Calculated properties

Task: estimate the r²SCAN result for CuCoCr4S8 [F-43m, No. 216].
Answer: 400–700 nm absorption cross section per volume of a sphere in water in the small-particle limit 8.6 μm²/μm³ and 700–1350 nm absorption cross section per volume of a sphere in water in the small-particle limit 6.6 μm²/μm³

Task: estimate the r²SCAN result for Hf2ZrNiIr2Al3 [Amm2, No. 38].
Answer: 400–700 nm absorption cross section per volume of a sphere in water in the small-particle limit 12 μm²/μm³ and 700–1350 nm absorption cross section per volume of a sphere in water in the small-particle limit 4.3 μm²/μm³

Q: What does r²SCAN give for Pt3CuB [R-3m, No. 166]?
A: The 400–700 nm absorption cross section per volume of a sphere in water in the small-particle limit is 19 μm²/μm³ and the 700–1350 nm absorption cross section per volume of a sphere in water in the small-particle limit is 4.5 μm²/μm³.

Task: estimate the r²SCAN result for MnIr3Al4 [Pmmm].
Answer: 400–700 nm absorption cross section per volume of a sphere in water in the small-particle limit 16 μm²/μm³ and 700–1350 nm absorption cross section per volume of a sphere in water in the small-particle limit 6.3 μm²/μm³

Q: What does r2SCAN+rVV10 give for Ba2CuAuP2 [P-6m2, No. 187]?
A: The 400–700 nm absorption cross section per volume of a sphere in water in the small-particle limit is 13 μm²/μm³ and the 700–1350 nm absorption cross section per volume of a sphere in water in the small-particle limit is 1.9 μm²/μm³.

Task: estimate the r²SCAN result for NiPdCu4 [P4/mmm].
Answer: 400–700 nm absorption cross section per volume of a sphere in water in the small-particle limit 19 μm²/μm³ and 700–1350 nm absorption cross section per volume of a sphere in water in the small-particle limit 4.3 μm²/μm³

Q: What does r²SCAN give for YO [R-3m, No. 166]?
A: The 400–700 nm absorption cross section per volume of a sphere in water in the small-particle limit is 40 μm²/μm³ and the 700–1350 nm absorption cross section per volume of a sphere in water in the small-particle limit is 8.3 μm²/μm³.

Task: estimate the r²SCAN result for Rh4Ir3Zn [C2/m, No. 12].
Answer: 400–700 nm absorption cross section per volume of a sphere in water in the small-particle limit 7.1 μm²/μm³ and 700–1350 nm absorption cross section per volume of a sphere in water in the small-particle limit 1.6 μm²/μm³

Q: What does r²SCAN give for BaMgCuGe2 [I-4m2, No. 119]?
A: The 400–700 nm absorption cross section per volume of a sphere in water in the small-particle limit is 15 μm²/μm³ and the 700–1350 nm absorption cross section per volume of a sphere in water in the small-particle limit is 8.1 μm²/μm³.

Task: estimate the r²SCAN result for HoNiGa [Pnma, No. 62].
Answer: 400–700 nm absorption cross section per volume of a sphere in water in the small-particle limit 19 μm²/μm³ and 700–1350 nm absorption cross section per volume of a sphere in water in the small-particle limit 5.8 μm²/μm³

Q: What does r²SCAN give for Pd8AuBi2 [Imm2]?
A: The 400–700 nm absorption cross section per volume of a sphere in water in the small-particle limit is 18 μm²/μm³ and the 700–1350 nm absorption cross section per volume of a sphere in water in the small-particle limit is 4.6 μm²/μm³.

Task: estimate the r²SCAN result for Au2CuSi [Imm2, No. 44].
Answer: 400–700 nm absorption cross section per volume of a sphere in water in the small-particle limit 16 μm²/μm³ and 700–1350 nm absorption cross section per volume of a sphere in water in the small-particle limit 4.2 μm²/μm³

Task: estimate the r²SCAN result for LaCu2Al4Si [Pmm2, No. 25].
Answer: 400–700 nm absorption cross section per volume of a sphere in water in the small-particle limit 11 μm²/μm³ and 700–1350 nm absorption cross section per volume of a sphere in water in the small-particle limit 4.7 μm²/μm³

Task: estimate the r²SCAN result for La3Y4Ag [P4/mmm].
Answer: 400–700 nm absorption cross section per volume of a sphere in water in the small-particle limit 18 μm²/μm³ and 700–1350 nm absorption cross section per volume of a sphere in water in the small-particle limit 4.8 μm²/μm³

Q: What does r²SCAN give for Sr2Pt2Cd [Immm, No. 71]?
A: The 400–700 nm absorption cross section per volume of a sphere in water in the small-particle limit is 21 μm²/μm³ and the 700–1350 nm absorption cross section per volume of a sphere in water in the small-particle limit is 10 μm²/μm³.

Q: What does r²SCAN give for W5RuIr4 [P4/mmm, No. 123]?
A: The 400–700 nm absorption cross section per volume of a sphere in water in the small-particle limit is 8.8 μm²/μm³ and the 700–1350 nm absorption cross section per volume of a sphere in water in the small-particle limit is 4.5 μm²/μm³.